orthorhombic MoNiAg2Al6 in Amm2, No. 38, at 9 GPa | r2SCAN | largest Ni–ligand distance in the first coordination shell 2.751 Å | relative volume variation -6.038 %